DFT results

[PBEsol] ZrTiSi (P-62m): electronic density of states near the Fermi level (within about 0.2 eV) = 0.665 states/eV per atom, G_VRH = 88.11 GPa, Young's modulus (Voigt–Reuss–Hill average) = 220.2 GPa, elastic stiffness constant C11 = 266.0 GPa, elastic stiffness constant C12 = 76.87 GPa, elastic stiffness constant C13 = 108.9 GPa